First-principles data

[MS-B86bl] ScPdAg [Cmcm], (010) surface, 13.7 Å film: N(E) within ~0.2 eV of E_F = 0.669 states/eV per atom
[DFT-r2SCAN] Sn3P4(11-20) surface [R-3m, #166], 6.1 Å film: N(E) within ~0.2 eV of E_F = 0.364 states/eV per atom